[GGA-PBEsol] Al2MgGeN4 (Pm, #6): calculated widest DOS gap near the Fermi level E_F = 2.191 eV, calculated highest occupied to lowest unoccupied eigenvalue gap = 2.191 eV
[r²SCAN] Pt4S3Se5, Sn substituting for Pt (site 3 of 4) in a sheet, 1 in 12: calculated widest DOS gap near the Fermi level E_F = 1.673 eV, calculated highest occupied to lowest unoccupied eigenvalue gap = 1.673 eV
[N12] wolframite InTaO4 (P2/c), P substituting for O (next to 1 In and 2 Ta), 6.25% P: net spin magnetisation per cell = 1 μB, maximum local spin moment = 0.298 μB
[r²SCAN] Ti2ZrHfSi8 (Pm, #6), neutral V_Ti center (site 2 of 2), 24-atom cell: average DOS within approximately ±0.4 eV of the Fermi level = 0.279 states/eV per atom
[HSE] AlIn6Sb7 (I-4m2, #119), neutral V_In center (site 2 of 3), 28-atom cell: calculated widest DOS gap near the Fermi level E_F = 0.369 eV, calculated highest occupied to lowest unoccupied eigenvalue gap = 0.000 eV
[DFT-LDA] In6Ga2P3As5 (P1), neutral Ga vacancy (next to 1 As and 3 P), 32-atom cell, from the pure elements (remark: doubtful: it includes the strain energy of another functional's geometry): ΔE_f = 3.89 eV
[HSE] (11-20)-oriented In6MgCa2 surface (P-3m1, #164), 9.6 Å film (remark: doubtful: it includes the strain energy of another functional's geometry): γ_surf = 0.66 J/m^2
[MACE-MPA-0 (machine-learned potential)] AlPd8 (I4/mmm, #139): bulk modulus K = 152 GPa